gas-phase reaction SiMe4 + H2S → SiMe3(SH) + CH4 by CCSD(T)//PBE0-D3(BJ) (remark: not checked against measurements; the barrier from the reactants' complex may be much higher) → activation enthalpy at 298 K (one step, from separated reactants) 223.4 kJ/mol
gas-phase reaction SiF4 + NH3 → SiF3(NH2) + HF by r2SCAN-D4//PBE0-D3(BJ) (remark: not checked against measurements; the barrier from the reactants' complex may be much higher) → activation enthalpy at 298 K (one step, from separated reactants) 92.1 kJ/mol
vapor-phase ligand metathesis of SiCl4 with SiH(CH3)3 giving SiHCl3 and SiCl(CH3)3 by ωB97M-V//ωB97X-D3(BJ) (remark: not checked against measurements) → activation enthalpy at 298 K (from separated reactants, singlet path) 164.7 kJ/mol
the gas-phase ligand exchange TiBr4 + Si2H6 → TiHBr3 + SiH3SiH2Br by PW6B95-D3(BJ)//ωB97X-D3(BJ) (remark: not checked against measurements) → activation enthalpy at 298 K (from separated reactants, singlet path) 104.8 kJ/mol